Calculated properties

Q: What does DFT-HSE06 give for C incorporated on the N sublattice complexed with Ge incorporated on the Si sublattice in β-trisilicon tetranitride (most stable geometry for each charge state) (remark: the supercell may bias an open shell's anisotropy; not checked against measurements)?
A: The dE_f/dε for biaxial strain in the (001) plane, tension positive, q = 0 is -269 meV/%, the strain derivative of the defect formation energy for uniaxial stress along [100] (tensile strain positive), charge state 0, minimum over defect orientations is -84 meV/% and the maximum ∂E_form/∂ε over orientations, uniaxial tension along [100] with lateral relaxation, charge state 0 is -68 meV/%.